1. LaPdGaAl in R3m, germanium replacing gallium, 1 out of 8: vdW-DF2 (remark: doubtful: it includes the strain energy of another functional's geometry) substitution energy E_sub -0.15 eV
2. Y2Zn2Al in P4/mbm, (100) facet, film thickness 13.8 Å: r²SCAN+rVV10 E_vac − EF 2.98 eV